DFT results

BiCuPtS3 in P2_12_12_1, F_S center, at (0.24, 0.13, 0.91) on Wyckoff site 4a, growth optimized to form this defect by r2SCAN with HSE06 band edges → formation energy with the Fermi level at midgap 1.30 eV
Sr2ScGaO5 in Ima2, Sr vacancy by r2SCAN with HSE06 band edges (remark: further charges may be stable) → charge-state transition level (2+/0) referenced to the VBM 0.18 eV, charge-state transition level (2+/0) under the CBM 4.32 eV, charge-state transition level (-/2-) referenced to the VBM 1.05 eV, charge-state transition level (-/2-) under the CBM 3.45 eV
BaCuFSe in P4/nmm, F_Se center, in the growth limit that most favours this defect by r2SCAN with HSE06 band edges (remark: further charges may be stable) → defect formation energy at the valence band maximum (q = +1) 0.95 eV, defect formation energy at the valence band maximum (q = -1) 3.12 eV
rhombohedral perovskite lanthanum orthochromite by r2SCAN+U → dNN(Cr–O) 1.97 angstrom, dNN(La–O) 2.42 angstrom
Al2SbAs in P-4m2, neutral Al vacancy, Al-rich by r2SCAN+rVV10 → defect formation energy (no ionic relaxation) 3.91 eV
stannite Cu2HgSiTe4, Si_Cu center, in the growth limit that most favours this defect by r2SCAN+rVV10 with HSE06 band edges → formation energy with the Fermi level at midgap 2.03 eV
half-Heusler RuSbTa, Ge_Sb center, in the growth limit that most favours this defect by r2SCAN with HSE06 band edges → defect formation energy at the valence band maximum (q = 0) 1.04 eV, defect formation energy at the valence band maximum (q = -1) 1.05 eV
zirconium monosulfide(103) surface in I4_1md, terminated by Zr over ZrS, from the bulk band edges by DFT-HSE06 → ionisation energy 3.8 eV
melilite-type Ba2Ge2MgO7 by DFT-r2SCAN → dNN(Ge–O) 1.73 angstrom, dNN(Mg–O) 1.97 angstrom, dNN(Ba–O) 2.68 angstrom
BeHg2Te3(110) surface in Cmc2_1, terminated by Te over Hg, from the bulk band edges by DFT-HSE06 → ionisation energy 5.2 eV
barium disilicate in C2/c, V_Ba center, 8f site at (0.16, 0.45, 0.44) by DFT-HSE06 (remark: further charges may be stable) → charge-state transition level (-/2-) referenced to the VBM 1.38 eV, charge-state transition level (-/2-) under the CBM 5.19 eV
indium tribromide in R-3, Mg_In center by r2SCAN+rVV10 with HSE06 band edges (remark: further charges may be stable) → zero-phonon line energy E_ZPL for capture of an electron by the defect with charge 0 2.38 eV, relaxation energy for electron capture in charge state 0 1.26 eV, ⟨ħω⟩ (e⁻ capture, initial q = 0) 19 meV, lower-bound Huang-Rhys factor for capture of an electron by the defect with charge 0 66.2, classical barrier for nonradiative electron capture in the 0 charge state 0.25 eV, peak emission energy Eem for electron capture at charge 0 (if radiative) 1.12 eV
Ba2H6Mg(0001) surface in P-3m1, terminated by Ba over 3 H by DFT-r2SCAN → azimuthally averaged tensile surface stress 0.3 N/m
Ce5Tl3(110) surface in I4/mcm, terminated by half a layer of Ce2Tl2 over 2 Ce by DFT-r2SCAN → sphere-integrated magnetisation of the outermost cerium atoms 0.59 Bohr magnetons
orthorhombic lead zirconium oxide, Pb_i center by r2SCAN with HSE06 band edges → no. of unpaired electrons for defect charge +4 0.00, no. of unpaired electrons for defect charge +2 0.00, no. of unpaired electrons for defect charge 0 0.00, no. of unpaired electrons for defect charge -1 1, no. of unpaired electrons for defect charge -2 0.00, no. of unpaired electrons for defect charge -4 0.00
tin(IV) oxide in P4_2/mnm, migration of the Ca interstitial, rutile, q = +2 by DFT-HSE06 → migration energy (Em) parallel to [0 0 1] 0.23 eV
BiCu2LaO2Se2 in P4mm, N_Se center, Wyck. 1a, frac. coords. 0 0 0.48 by DD-RSH-CAM → charge-state transition level (0/-) referenced to the VBM 0.57 eV, charge-state transition level (0/-) under the CBM 0.74 eV
NaCl-type manganese monotelluride(111) surface, terminated by half a layer of Mn over Te by r2SCAN+rVV10 → specific surface energy 0.5 J m⁻²
gallium mononitride, migration of the K interstitial, wurtzite, q = +1 by DFT-r2SCAN (remark: this method missed its lab check) → (0 0 1) in-plane migration barrier 0.48 eV
In4.5Ga2.5Te10 in R32, randomly substituted solid solution by r2SCAN+rVV10 → formation energy per atom -0.4 eV/atom
GeNb2O6 in Cc, Cl on O's site, site 4a at 0.06 0.08 0.29 by r2SCAN with HSE06 band edges (remark: further charges may be stable) → 300 K emission peak width (FWHM) for capture of a VBM hole by the 0 charge state 0.51 eV
MgZnSe2 in R3m, (01-18) surface, ending in MgZnSe2 over MgZnSe2, from the bulk band edges by r2SCAN+rVV10 → ionisation energy 6.2 eV
V3Mn2Ru in P4/mmm, (001) surface, ending in half a plane of Ru over V by DFT-r2SCAN → outward displacement of the outermost Ru atoms relative to the slab centre -0.23 angstrom
cotunnite HfO2 in Pnma, interstitial Hf by r2SCAN with HSE06 band edges (remark: further charges may be stable) → no. of unpaired electrons for defect charge +4 0.00, no. of unpaired electrons for defect charge +3 1, no. of unpaired electrons for defect charge +2 0.00
strontium magnesium molybdenum oxide in I4/m, Li_Sr center, in the growth limit that most favours this defect by r2SCAN with HSE06 band edges → formation energy with the Fermi level at midgap 1.69 eV
Be2MgS3 in Cc by DFT-r2SCAN → calculated electronic band gap 3.6 eV
AsClCu in R-3m by r2SCAN+rVV10 → exfoliation energy 16.6 meV/Å^2, energy per atom required to isolate a layer from the bulk 32 meV/atom, single-layer ionisation potential 6.16 eV, monolayer electron affinity χ 5.48 eV, vertical distance between the top and bottom atoms of a layer 7.76 angstrom
potassium beryllium phosphate in Pna2_1, F_O center, Wyck. 4a, frac. coords. 0.01 0.59 0.01 by DFT-HSE06 → charge-state transition level (+/-) referenced to the VBM 4.45 eV, charge-state transition level (+/-) under the CBM 2.76 eV
zincblende gallium monoarsenide in F-43m, N_As–Si_As by DFT-r2SCAN → pair binding energy (> 0 is attractive) for N_As^0 + Si_As^- ⇌ (N_As-Si_As)^- 0.02 eV
N12P6SZn4 in I-43m, F_S center, host decomposition products as atomic reservoirs by r2SCAN with HSE06 band edges (remark: further charges may be stable) → defect formation energy at the valence band maximum (q = +1) -0.92 eV, defect formation energy at the valence band maximum (q = 0) 2.73 eV, defect formation energy at the valence band maximum (q = -1) 6.10 eV, defect formation energy at the valence band maximum (q = -2) 11.28 eV, defect formation energy at the valence band maximum (q = -3) 16.34 eV
La2Ti2O7 in P21, Zr on La's site, site 2a at 0.28 0.1 0.61 by DFT-HSE06 → 300 K emission peak width (FWHM) for capture of a VBM hole by the 0 charge state 0.71 eV
Ba10Cu5O17 in P-1, (010) surface, ending in O over Ba and Cu by DFT-r2SCAN → vacuum work function 2.6 eV